{"compound": "CH₃N(ads) → CH₃(ads) + N(ads) on the Rh(111) surface", "method": "harmonic transition-state theory on rev-vdW-DF2", "remark": "this method missed its lab check on barriers", "log10 of the forward rate constant in s⁻¹ (200 °C)": -3.1, "log10 of the forward rate constant in s⁻¹ (300 °C)": -0.2, "log10 of the forward rate constant in s⁻¹ (400 °C)": 1.8, "log10 of the backward rate constant in s⁻¹ (300 °C, per site at unit coverages)": 1.6}
{"compound": "SiH₃F(ads) → SiH₂F(ads) + H(ads) on the Mo(321) surface", "method": "harmonic transition-state theory on rev-vdW-DF2", "remark": "this method missed its lab check on barriers; it probably has a faster way to split", "log10 of the forward rate constant in s⁻¹ (200 °C)": 12.8, "log10 of the forward rate constant in s⁻¹ (300 °C)": 12.8, "log10 of the forward rate constant in s⁻¹ (400 °C)": 12.8, "log10 of the backward rate constant in s⁻¹ (300 °C, per site at unit coverages)": 3.3, "log10 of the reaction probability per collision from the gas (300 °C)": 0.0}
{"compound": "decomposition of adsorbed CH₂CCHCCH₂ to adsorbed CH₂CCH and adsorbed CH₂C on Al/Sc-terminated Al₃Sc(111)", "method": "harmonic transition-state theory on optB88-vdW//rev-vdW-DF2", "remark": "the same calculation in rev-vdW-DF2 missed its lab check on barriers", "log10 of the forward rate constant in s⁻¹ (200 °C)": 3.1, "log10 of the forward rate constant in s⁻¹ (300 °C)": 5.0, "log10 of the forward rate constant in s⁻¹ (400 °C)": 6.3, "log10 of the backward rate constant in s⁻¹ (300 °C, per site at unit coverages)": 4.8}
{"compound": "decomposition of adsorbed CH₃NH to adsorbed CH₃ and adsorbed NH on N/Ti-terminated TiN(100)", "method": "harmonic transition-state theory on RPBE//rev-vdW-DF2", "log10 of the forward rate constant in s⁻¹ (200 °C)": -12.7, "log10 of the forward rate constant in s⁻¹ (300 °C)": -8.2, "log10 of the forward rate constant in s⁻¹ (400 °C)": -5.0, "log10 of the backward rate constant in s⁻¹ (300 °C, per site at unit coverages)": -5.1}
{"compound": "reaction MoCpN* → MoN* + (Cp)* on Mo/N-terminated β-Mo2N(001)", "method": "harmonic transition-state theory on r²SCAN+rVV10//rev-vdW-DF2", "remark": "the same calculation in rev-vdW-DF2 missed its lab check on barriers; DFT didn't follow the whole path", "log10 of the forward rate constant in s⁻¹ (200 °C)": 2.3, "log10 of the forward rate constant in s⁻¹ (300 °C)": 4.1, "log10 of the forward rate constant in s⁻¹ (400 °C)": 5.3, "log10 of the backward rate constant in s⁻¹ (300 °C, per site at unit coverages)": 10.5}
{"compound": "CNH₂(a) → NH₂(a) + C(a) on the ruthenium (101̄5) surface", "method": "harmonic transition-state theory on r²SCAN+rVV10//rev-vdW-DF2", "remark": "the same calculation in rev-vdW-DF2 missed its lab check on barriers", "log10 of the forward rate constant in s⁻¹ (200 °C)": 3.2, "log10 of the forward rate constant in s⁻¹ (300 °C)": 5.0, "log10 of the forward rate constant in s⁻¹ (400 °C)": 6.3, "log10 of the backward rate constant in s⁻¹ (300 °C, per site at unit coverages)": -2.2}
{"compound": "*SiCl₂N(C(CH₃)(NCH₃))(CH₃) → *SiClN(C(CH₃)(NCH₃))(CH₃) + *Cl on CoSi(100) (Co/Si-term.)", "method": "harmonic transition-state theory on optB88-vdW//rev-vdW-DF2", "remark": "the same calculation in rev-vdW-DF2 missed its lab check on barriers", "log10 of the forward rate constant in s⁻¹ (200 °C)": 5.7, "log10 of the forward rate constant in s⁻¹ (300 °C)": 7.1, "log10 of the forward rate constant in s⁻¹ (400 °C)": 8.0, "log10 of the backward rate constant in s⁻¹ (300 °C, per site at unit coverages)": 11.4}
{"compound": "the reaction ring-C6* → chain-C6* on Si-terminated IrSi(011) (axes b < a < c)", "system": "chain-C6: a chain of bare carbon atoms, ring-C6: a ring of bare carbon atoms", "method": "harmonic transition-state theory on r²SCAN+rVV10//rev-vdW-DF2", "remark": "the same calculation in rev-vdW-DF2 missed its lab check on barriers", "log10 of the forward rate constant in s⁻¹ (200 °C)": 4.2, "log10 of the forward rate constant in s⁻¹ (300 °C)": 5.9, "log10 of the forward rate constant in s⁻¹ (400 °C)": 7.1, "log10 of the backward rate constant in s⁻¹ (300 °C)": 4.3}
{"compound": "C₆H₆_ad + O_ad → cyclo[CCHCHCHCHCH]_ad + OH_ad on Ir(211)", "method": "harmonic transition-state theory on RPBE//rev-vdW-DF2", "log10 of the forward rate constant in s⁻¹ (200 °C, per site at unit coverages)": -7.9, "log10 of the forward rate constant in s⁻¹ (300 °C, per site at unit coverages)": -4.2, "log10 of the forward rate constant in s⁻¹ (400 °C, per site at unit coverages)": -1.6, "log10 of the backward rate constant in s⁻¹ (300 °C, per site at unit coverages)": 1.9}
{"compound": "reaction SiH2Cl* → SiHCl* + H* on Si-terminated ZrSi2(021) (axes c < a < b)", "method": "harmonic transition-state theory on optB88-vdW//rev-vdW-DF2", "remark": "the same calculation in rev-vdW-DF2 missed its lab check on barriers", "log10 of the forward rate constant in s⁻¹ (200 °C)": 7.7, "log10 of the forward rate constant in s⁻¹ (300 °C)": 8.6, "log10 of the forward rate constant in s⁻¹ (400 °C)": 9.2, "log10 of the backward rate constant in s⁻¹ (300 °C, per site at unit coverages)": 6.3}
{"compound": "the reaction Al(C2H5)* → Al* + C2H5* on Al/Co-terminated CoAl(110)", "method": "harmonic transition-state theory on rev-vdW-DF2", "remark": "this method missed its lab check on barriers", "log10 of the forward rate constant in s⁻¹ (200 °C)": -0.9, "log10 of the forward rate constant in s⁻¹ (300 °C)": 1.3, "log10 of the forward rate constant in s⁻¹ (400 °C)": 2.9, "log10 of the backward rate constant in s⁻¹ (300 °C, per site at unit coverages)": 6.8}
{"compound": "conversion of adsorbed cyclopentadiene to surface-bound cyclopentadienyl and atomic hydrogen on the Co/Si-terminated (110) face of CoSi₂", "method": "harmonic transition-state theory on rev-vdW-DF2", "remark": "this method missed its lab check on barriers", "log10 of the forward rate constant in s⁻¹ (200 °C)": 4.9, "log10 of the forward rate constant in s⁻¹ (300 °C)": 6.3, "log10 of the forward rate constant in s⁻¹ (400 °C)": 7.3, "log10 of the backward rate constant in s⁻¹ (300 °C, per site at unit coverages)": 7.5, "log10 of the reaction probability per collision from the gas (300 °C)": 0.0}
{"compound": "surface reaction Si₃H₈_ad → SiH₃SiHSiH₃_ad + H_ad on Si-precovered, Si-terminated C54-TiSi₂(111) (8.8 Si_ad nm⁻²)", "system": "1.36 nm² cell", "method": "harmonic transition-state theory on r²SCAN+rVV10//rev-vdW-DF2", "remark": "the same calculation in rev-vdW-DF2 missed its lab check on clean surfaces' barriers", "log10 of the forward rate constant in s⁻¹ (200 °C)": 4.2, "log10 of the forward rate constant in s⁻¹ (300 °C)": 5.5, "log10 of the forward rate constant in s⁻¹ (400 °C)": 6.5, "log10 of the backward rate constant in s⁻¹ (300 °C, per site at unit coverages)": -1.8, "log10 of the reaction probability per collision from the gas (300 °C)": -7.2}
{"compound": "SiClF₂_ad → SiClF_ad + F_ad on δ-Ni₂Si (100) (Ni-terminated, axes b < a < c)", "method": "harmonic transition-state theory on r²SCAN+rVV10//rev-vdW-DF2", "remark": "the same calculation in rev-vdW-DF2 missed its lab check on barriers", "log10 of the forward rate constant in s⁻¹ (200 °C)": 0.9, "log10 of the forward rate constant in s⁻¹ (300 °C)": 3.0, "log10 of the forward rate constant in s⁻¹ (400 °C)": 4.4, "log10 of the backward rate constant in s⁻¹ (300 °C, per site at unit coverages)": 8.5}
{"compound": "the reaction IrCl(CO)* → IrCl* + CO* on Al/Ir-terminated IrAl(110)", "method": "harmonic transition-state theory on optB88-vdW//rev-vdW-DF2", "remark": "the same calculation in rev-vdW-DF2 missed its lab check on barriers", "log10 of the forward rate constant in s⁻¹ (200 °C)": 2.0, "log10 of the forward rate constant in s⁻¹ (300 °C)": 3.8, "log10 of the forward rate constant in s⁻¹ (400 °C)": 5.2, "log10 of the backward rate constant in s⁻¹ (300 °C, per site at unit coverages)": 3.3}
{"compound": "surface reaction Ni(C₂H₅)Cl* + H* ⟶ NiCl* + C₂H₆* on the Ni(111) slab", "method": "harmonic transition-state theory on rev-vdW-DF2", "remark": "this method missed its lab check on barriers; the saddle is only one stage's, and another may be higher; DFT didn't follow the whole path", "log10 of the forward rate constant in s⁻¹ (200 °C, per site at unit coverages)": 7.6, "log10 of the forward rate constant in s⁻¹ (300 °C, per site at unit coverages)": 8.6, "log10 of the forward rate constant in s⁻¹ (400 °C, per site at unit coverages)": 9.3, "log10 of the backward rate constant in s⁻¹ (300 °C, per site at unit coverages)": 10.2}
{"compound": "CH₃C(CH)N* → CH₃C(C)N* + H* on the Al-terminated Al₃Ta(110) surface", "method": "harmonic transition-state theory on RPBE//rev-vdW-DF2", "remark": "no saddle, as the path falls straight to the products", "log10 of the forward rate constant in s⁻¹ (200 °C)": -4.6, "log10 of the forward rate constant in s⁻¹ (300 °C)": -1.7, "log10 of the forward rate constant in s⁻¹ (400 °C)": 0.3, "log10 of the backward rate constant in s⁻¹ (300 °C, per site at unit coverages)": 2.6}
{"compound": "decomposition of adsorbed CHNH₂ to adsorbed NH₂ and adsorbed CH on Al/Ni-terminated NiAl(110)", "method": "harmonic transition-state theory on RPBE//rev-vdW-DF2", "log10 of the forward rate constant in s⁻¹ (200 °C)": 5.7, "log10 of the forward rate constant in s⁻¹ (300 °C)": 7.1, "log10 of the forward rate constant in s⁻¹ (400 °C)": 8.2, "log10 of the backward rate constant in s⁻¹ (300 °C, per site at unit coverages)": 2.2}
{"compound": "CH₂CHCH* → CHCHCH* + H* on the Si-terminated NiSi₂(111) surface", "method": "harmonic transition-state theory on rev-vdW-DF2", "remark": "this method missed its lab check on barriers", "log10 of the forward rate constant in s⁻¹ (200 °C)": 1.8, "log10 of the forward rate constant in s⁻¹ (300 °C)": 3.7, "log10 of the forward rate constant in s⁻¹ (400 °C)": 5.1, "log10 of the backward rate constant in s⁻¹ (300 °C, per site at unit coverages)": 5.9}
{"compound": "the reaction CuCl* + Al* → AlCl* + Cu* on Al-terminated θ-CuAl2(001) precovered with 15.7 Al per nm²", "system": "1.46 nm² cell", "method": "harmonic transition-state theory on rev-vdW-DF2", "remark": "this method missed its lab check on clean surfaces' barriers; the surface itself rearranges; an adsorbed state may be short-lived; it may split as it lands; the barrier may be too low, as DFT didn't follow the whole path; only an estimate, as no saddle converged", "log10 of the forward rate constant in s⁻¹ (200 °C, per site at unit coverages)": 9.1, "log10 of the forward rate constant in s⁻¹ (300 °C, per site at unit coverages)": 9.7, "log10 of the forward rate constant in s⁻¹ (400 °C, per site at unit coverages)": 10.2}
{"compound": "reaction TiH(N(CH3)2)2Cl* + H* → Ti(N(CH3)2)2Cl* + H2* on Al-terminated Al3Ti(110)", "method": "harmonic transition-state theory on rev-vdW-DF2", "remark": "this method missed its lab check on barriers; the saddle is only one stage's, and another may be higher; DFT didn't follow the whole path", "log10 of the forward rate constant in s⁻¹ (200 °C, per site at unit coverages)": 4.6, "log10 of the forward rate constant in s⁻¹ (300 °C, per site at unit coverages)": 6.1, "log10 of the forward rate constant in s⁻¹ (400 °C, per site at unit coverages)": 7.1, "log10 of the backward rate constant in s⁻¹ (300 °C, per site at unit coverages)": 5.7}
{"compound": "the reaction SiH4* + F* → SiH3* + HF* on Si-terminated MnP-type RhSi(011) (axes b < a < c)", "method": "harmonic transition-state theory on RPBE//rev-vdW-DF2", "remark": "only an estimate, as no saddle converged", "log10 of the forward rate constant in s⁻¹ (200 °C, per site at unit coverages)": 1.4, "log10 of the forward rate constant in s⁻¹ (300 °C, per site at unit coverages)": 3.3, "log10 of the forward rate constant in s⁻¹ (400 °C, per site at unit coverages)": 4.6, "log10 of the backward rate constant in s⁻¹ (300 °C, per site at unit coverages)": 7.7}
{"compound": "the reaction HBr* → Br* + H* on W(110)", "method": "harmonic transition-state theory on optB88-vdW//rev-vdW-DF2", "remark": "the same calculation in rev-vdW-DF2 missed its lab check on barriers; the saddle is mainly another motion than the bond's breaking", "log10 of the forward rate constant in s⁻¹ (200 °C)": 11.9, "log10 of the forward rate constant in s⁻¹ (300 °C)": 11.9, "log10 of the forward rate constant in s⁻¹ (400 °C)": 12.0, "log10 of the backward rate constant in s⁻¹ (300 °C, per site at unit coverages)": -8.2, "log10 of the reaction probability per collision from the gas (300 °C)": 0.0}
{"compound": "the reaction Si3H8* + I* → SiH3SiH2SiH2* + HI* on Si-terminated TaSi2(10-12)", "method": "harmonic transition-state theory on RPBE//rev-vdW-DF2", "remark": "the surface itself rearranges; only an estimate, as no saddle converged", "log10 of the forward rate constant in s⁻¹ (200 °C, per site at unit coverages)": 1.0, "log10 of the forward rate constant in s⁻¹ (300 °C, per site at unit coverages)": 2.9, "log10 of the forward rate constant in s⁻¹ (400 °C, per site at unit coverages)": 4.3}